DFT results

compound, symmetry, system, functional, d(N–Nb) at the defect [Å]
monoclinic ZrO2, P21/c, "Nb–N defect pair (Nb(Zr)–N(O)), charge 0, at a 4-fold site of O, C1 symmetry", HSE06 at r2SCAN's lattice, 1.936